LDA+U run on Ba₂O₆ScSr (Fm-3m) finished: calculated band gap = 0.00 eV
r²SCAN run on Lu₃Ni₂Pd (P4/mmm), in the Sc₃PdNi₂ lattice finished: density of states within about 0.2 eV of the Fermi level = 0.493 states/eV per atom
rev-vdW-DF2 run on Mo₂S₈TaZr (Pmm2), under biaxial strain of -1% in the (010) plane finished: volume = 18.9 Å³ per atom
WC run on Co₃MoW₂ (Pmm2) finished: calculated band gap = 0.00 eV
rVV10 run on C6H8N2O3 (C2/c) finished: mean electron mass = 3.23 electron masses
GGA-PBEsol run on Ge₄Mn₂Sc (I4/mmm) finished: net moment = 0.78 μB per atom
rev-vdW-DF2 run on ordered Ge₀.₂₅Si₀.₇₅ (Pmmn) finished: calculated band gap = 0.52 eV
optB88-vdW run on Al₂LaO₆Sc (P-3m1), [11-20] axis strained uniaxially by +0.5% finished: volume = 12.2 Å³ per atom